Ca2TiO4 [Fddd, orthorhombic] was studied in r2SCAN meta-GGA, where its one-dimensional rms displacement of Ca atoms at 298 K equals 0.086 Å, its one-dimensional rms displacement of Ti atoms at 298 K equals 0.074 Å and its one-dimensional rms displacement of O atoms at 298 K equals 0.097 Å.
HoBi2O4Br [P4/mmm] (at 600 K) was studied in r2SCAN meta-GGA, where its phonon frequency below which 50% of the heat is carried for a grain size of 100 nm equals 64 cm⁻¹ and its phonon frequency below which 90% of the heat is carried for a grain size of 100 nm equals 330 cm⁻¹.
RbV(SO4)2 [R-3, rhombohedral] (calculated at 300 K) was studied in r2SCAN+U, where its phonon frequency below which 50% of the heat is carried equals 63 cm⁻¹ and its phonon frequency below which 90% of the heat is carried equals 330 cm⁻¹.
Holes in S4I2O15 [P1] was studied in r2SCAN with spin–orbit coupling (remark: The holes are so heavy that they may hop rather than move in bands, which the calculation assumes), where its 900 K Seebeck coefficient when doped to 1e+18 carriers per cubic centimeter equals 744 uV/K, its 900 K Seebeck coefficient when doped to 1e+19 carriers per cubic centimeter equals 545 uV/K, its 900 K Seebeck coefficient when doped to 1e+20 carriers per cubic centimeter equals 347 uV/K and its 900 K Seebeck coefficient when doped to 1e+21 carriers per cubic centimeter equals 146 uV/K.